DFT results

We ran r²SCAN on an O atom (bonded to 3 In; 2.66 Å from the defect) at an O vacancy (charge +2; the missing O was bonded to 4 In and 1 Zn; nearest metals Zn at 2.3 Å, In at 2.4 Å, In at 2.4 Å, In at 2.5 Å and In at 2.8 Å) in amorphous In-Zn oxide (In:Zn = 2:1) (remark: not checked against measurements; a learned potential made the glass; includes a lasting rearrangement of the glass; without the cell's charged background, about 0.2 eV higher per unit of positive charge; with the core hole its sign may differ) and found that its O 1s binding energy shift without final-state effects, relative to the O average in the defect-free film is 0.34 eV and its initial-state O 1s core-level binding energy shift relative to the same atom in the defect-free structure is 0.17 eV.

When an O atom (of a hydroxyl; neighbours Ga at 1.98 Å (which has 5 O), Ga at 2.01 Å (5 O); H at 0.970 Å; 0.97 Å from the defect) at interstitial H (charge -1; as a hydroxyl; nearest metals Ga at 2.4 Å, Ga at 2.5 Å, Ga at 2.8 Å, Ga at 3.0 Å and Ga at 3.0 Å) in amorphous Ga2O3 is calculated with r²SCAN (remark: not checked against measurements; a learned potential made the glass; metals trap two of the electrons; includes a lasting rearrangement of the glass; without the cell's charged background, about 0.2 eV higher per unit of positive charge; with the core hole its sign may differ), the O 1s binding energy shift without final-state effects, relative to the O average in the defect-free film is -0.05 eV and the initial-state O 1s core-level binding energy shift relative to the same atom in the defect-free structure is -0.39 eV.

We ran r²SCAN on an O atom (bonded to 3 Ga; 2.27 Å from the defect) at interstitial H (charge +1; as a hydroxyl; nearest metals Ga at 2.4 Å, Ga at 2.4 Å, Ga at 2.8 Å, Zn at 3.0 Å and Ga at 3.1 Å) in amorphous In-Ga-Zn oxide (In:Ga:Zn = 1:4:1) (remark: not checked against measurements; a learned potential made the glass; without the cell's charged background, about 0.2 eV higher per unit of positive charge; with the core hole its sign may differ) and found that its O 1s binding energy shift without final-state effects, relative to the O average in the defect-free film is -0.57 eV and its initial-state O 1s core-level binding energy shift relative to the same atom in the defect-free structure is 0.18 eV.

When an O atom (bonded to 4 In; 2.35 Å from the defect) at an O vacancy (charge +2; the missing O was bonded to 3 In and 1 Ga; nearest metals In at 2.1 Å, In at 2.2 Å, In at 2.6 Å, Ga at 2.6 Å and In at 3.6 Å) in a-In-Ga-O (cation ratio In:Ga = 3:1) is calculated with r²SCAN (remark: not checked against measurements; a learned potential made the glass; without the cell's charged background, about 0.2 eV higher per unit of positive charge; with the core hole its sign may differ), the O 1s binding energy shift without final-state effects, relative to the O average in the defect-free film is 0.20 eV and the initial-state O 1s core-level binding energy shift relative to the same atom in the defect-free structure is 0.32 eV.

When an O atom (bonded to 1 In and 2 Zn; 3.31 Å from the defect) at interstitial H (charge +1; as a hydroxyl; nearest metals Zn at 2.5 Å, Zn at 2.5 Å, Zn at 2.6 Å, Ga at 3.1 Å and In at 3.6 Å) in amorphous In-Ga-Zn oxide (In:Ga:Zn = 1:3:6) is calculated with r²SCAN (remark: not checked against measurements; a learned potential made the glass; includes a lasting rearrangement of the glass; without the cell's charged background, about 0.2 eV higher per unit of positive charge; with the core hole its sign may differ), the O 1s binding energy shift without final-state effects, relative to the O average in the defect-free film is -0.53 eV and the initial-state O 1s core-level binding energy shift relative to the same atom in the defect-free structure is 0.12 eV.

We ran r²SCAN on an O atom (bonded to 1 In, 1 Ga and 2 Zn; 2.92 Å from the defect) at an O vacancy (charge +2; the missing O was bonded to 4 In; nearest metals In at 2.3 Å, In at 2.4 Å, In at 2.4 Å, Zn at 2.8 Å and In at 3.3 Å) in amorphous 1:1:2 indium-gallium-zinc oxide (remark: not checked against measurements; a learned potential made the glass; includes a lasting rearrangement of the glass; without the cell's charged background, about 0.2 eV higher per unit of positive charge; with the core hole its sign may differ) and found that its O 1s binding energy shift without final-state effects, relative to the O average in the defect-free film is 0.16 eV and its initial-state O 1s core-level binding energy shift relative to the same atom in the defect-free structure is 0.15 eV.

We ran r²SCAN on an O atom (bonded to 2 In and 2 Zn; 3.93 Å from the defect) at an O vacancy holding one H (charge -1; as H on metal; the missing O was bonded to 3 In and 1 Zn; nearest metals In at 1.6 Å, In at 2.0 Å, Zn at 2.3 Å, In at 2.7 Å and In at 3.6 Å) in a-In-Zn-O (cation ratio In:Zn = 1:3) (remark: not checked against measurements; a learned potential made the glass; it may ionize in a larger cell; metals trap two of the electrons, and in HSE06 such forms are almost never as stable as charge +1; without the cell's charged background, about 0.2 eV higher per unit of positive charge; with the core hole its sign may differ) and found that its O 1s binding energy shift without final-state effects, relative to the O average in the defect-free film is -0.12 eV and its initial-state O 1s core-level binding energy shift relative to the same atom in the defect-free structure is -0.29 eV.

We ran r²SCAN on an O atom (bonded to 1 In and 2 Ga; 3.43 Å from the defect) at an O vacancy (charge +2; the missing O was bonded to 2 In and 1 Ga; nearest metals Ga at 2.0 Å, In at 2.4 Å, In at 2.4 Å, Zn at 3.1 Å and Ga at 3.3 Å) in amorphous 2:1:2 indium-gallium-zinc oxide (remark: not checked against measurements; a learned potential made the glass; without the cell's charged background, about 0.2 eV higher per unit of positive charge; with the core hole its sign may differ) and found that its O 1s binding energy shift without final-state effects, relative to the O average in the defect-free film is 0.59 eV and its initial-state O 1s core-level binding energy shift relative to the same atom in the defect-free structure is 0.52 eV.